Simulation summary

r2SCAN+rVV10 predicts that HgZnPo2 (P3221) (no spin) has an E_f of -0.10 eV per atom.
r²SCAN predicts that hexagonal Ca1 Ge1 Zn1 (#187) has an E_f of -0.60 eV per atom.
HSE06 gives trigonal Ag1 As2 Au1 Ba2 (#164) an E_f of -0.97 eV per atom.
r²SCAN predicts that tetragonal Gd1 Sb1 Te1 (#129) has an E_f of -1.28 eV per atom.
optB86b-vdW gives monoclinic Lu3 Se5 Te1 Y1 (#8) an E_f of -1.75 eV per atom.
r²SCAN gives rhombohedral Co4 Mn2 Nb1 Ti1 (#166) an E_f of -0.30 eV per atom.
r²SCAN gives KCuMo2O8 (C2/m) an E_f of -1.78 eV per atom.
r2SCAN+U predicts that monoclinic Cr3 La1 O6 (#12) has an E_f of -2.74 eV per atom.
r2SCAN+rVV10 gives CoSbS (Pca21) an E_f of -0.38 eV per atom.
r2SCAN+rVV10 gives rhombohedral Ba1 Cs2 I6 Sr1 (#146) an E_f of -1.89 eV per atom.
r²SCAN gives cubic Ce1 Ir5 (#216) an E_f of -0.07 eV per atom.
PBE predicts that Na2CN2 (C2/m) has an E_f of -0.45 eV per atom.